Computed values

PBEsol+U run on LaPt, (110) film, about 13 Å thick, with Gd for the outermost La finished: theoretical energy band gap = 0.0 eV
DFT-HSE06 run on Sr-Ca-Au compound Sr2CaAu (space group Pnma), (010) face, 5.2 Å film finished: near-Fermi-level density of states (DOS, window half-width ≈ 0.2 eV) = 0.759 states/eV per atom
PBE0-1/3 run on VPO4F (space group P-1) (remark: doubtful) finished: theoretical maximum bandgap in the neighbourhood of the Fermi energy = 4.670 eV
DFT (LDA) run on hafnium zirconium molybdenum oxide HfZrMoO6 (space group Cm) finished: net spin moment = 0.2 Bohr magnetons per atom
PET-OMat-S (machine-learned potential) run on BaSr3Rh2H10 (space group Pmm2) finished: bulk modulus B = 38 GPa
DFT-r2SCAN run on magnesium niobium oxide Mg3Nb6O11 (space group P-3m1), Br_{O} (next to 1 Mg and 3 Nb), 1 in 22 (remark: doubtful) finished: total spin moment per cell = 0.055 μB, maximum local spin moment = 0.031 μB
DFT-HSE06 run on bixbyite Sc2O3, Gd_{Sc} (site 1 of 2), 1 in 16 finished: theoretical maximum bandgap in the neighbourhood of the Fermi energy = 5.582 eV, theoretical occupied-unoccupied gap = 5.582 eV, total spin moment per cell = 7 μB, maximum local spin moment = 6.915 μB; vs observed: undoped Sc2O3 (Ia-3): band gap = 6.0 eV (approximate)
DFT-r2SCAN run on In3Al3P2Sb4 (space group P1), neutral V_{Sb} (site 3 of 4), 24-atom cell, from the pure elements finished: E_f = 2.4 eV
DFT-HSE06 run on Ti-Co-Cu-Al compound Ti2CoCuAl4 (space group R-3m), neutral Cu_{Ti}, 32-atom cell, from the pure elements (remark: doubtful: it includes the strain energy of another functional's geometry) finished: E_f = -1.7 eV
vdW-DF-cx run on HfTiSe3Te (space group P21/m), Ta_{Ti}, 1 in 4 finished: near-Fermi-level density of states (DOS, window half-width ≈ 0.4 eV) = 0.448 states/eV per atom
DFT-r2SCAN run on Ru-Rh compound Ru11Rh3 (space group P3m1), Cu_{Rh} (site 2 of 3), 11.1% Cu (remark: doubtful: the differences between the cells may be largely numerical noise or rounding) finished: near-Fermi-level density of states (DOS, window half-width ≈ 0.4 eV) = 0.919 states/eV per atom
PET-OMat-S (machine-learned potential) run on V-Mn-Ru compound V2Mn3Ru3 (space group R3m), neutral v_{Mn} (next to 3 Mn, 5 Ru and 6 V), 32-atom cell, from the pure elements finished: E_f = 1.9 eV
HSE12 run on Ti-Ta-Nb-Mo compound TiTa2NbMo4 (space group R-3m), (11-20) face, 4.5 Å film finished: theoretical energy band gap = 0.0 eV
DFT-PBEsol run on Sc3GeTe2 (space group C2/c) finished: formation energy per atom = -1.1 eV per atom
PET-MAD-S 1.6 (machine-learned potential) run on Sr2PAt (space group R-3m) finished: volume per atom = 37 Å³ per atom
DFT-r2SCAN run on Mg-Ru-In compound Mg2RuIn (space group P63/mmc) finished: near-Fermi-level density of states (DOS, window half-width ≈ 0.4 eV) = 0.508 states/eV per atom
DFT-HSE06 run on lanthanum scandium phosphide LaScP2, (11-20)-oriented film, about 12 Å thick (on the ordered crystal's own axes), with Lu for the outermost La finished: theoretical energy band gap = 0.0 eV
DFT (LDA) run on MnGeS4 (space group C2/m) (remark: doubtful: it relaxed to a cell whose proportions differ from the given one's by over 8%) finished: bulk modulus B = 57 GPa
BEEF-vdW run on Mg-La-Y-Ag compound Mg3LaY2Ag3 (space group Amm2) finished: near-Fermi-level density of states (DOS, window half-width ≈ 0.4 eV) = 0.906 states/eV per atom, energy of mixing ΔE_mix (reference states: MgLaAg and MgYAg, both in space group P-62m) = 6.001 meV/atom
rev-vdW-DF2 run on ordered Al3Te3.5Se0.5 (space group Pm) finished: formation energy per atom = -0.4 eV per atom
DFT-r2SCAN run on Hf-Ni compound HfNi8 (space group I4/mmm) finished: near-Fermi-level density of states (DOS, window half-width ≈ 0.2 eV) = 0.958 states/eV per atom, spin polarization near EF = -66.47 %, maximum local spin moment = 0.496 μB
DFT-HSE06 run on indium aluminum phosphide In2AlP3 (space group Cmc21), (110) face, 8.0 Å film finished: electron affinity = 3.5 eV
DFT-PBEsol run on Ca4ZrPd5 (space group P4/mmm), (101) surface, 10.1 Å film finished: surface energy γ = 1.4 J m-2
DFT-r2SCAN run on uranium boride UB2 (space group P6/mmm), Nb_{U}, 1 in 12 finished: a-axis lattice constant = 3.082 Å, length of lattice vector c = 3.971 Å, mean dopant–neighbour distance over the 12 closest atoms = 2.596 Å, change in cell volume per atom = -0.880 %